| Compound | Case | Theory | Remark | Intrinsic-atomic-orbital (IAO) charge of Si (ground state) [e] |
|---|---|---|---|---|
| SiO2 on 4H-SiC(11-20) | Si atom (bonded to 4 O at 1.61 to 1.62 Å; 3.6 Å from the defect's centre; 3.3 Å into the amorphous SiO2 from the other interface) at interstitial C (charge 0; 4.7 Å into the amorphous SiO2 from the interface) in a stack | hybrid DFT (HSE06) | one small model of the interface | 1.84 |
| SiO2/Si(001) | Si atom (bonded to 3 Si at 2.32 to 2.43 Å; 0.0 Å from the defect's centre; 0.8 Å into the Si from the interface) at a Si dangling bond (backed by three Si) (charge 0; spin moment 1 μB; 0.8 Å into the Si from the interface) in a stack | hybrid DFT (HSE06) | one small model of the interface | -0.03 |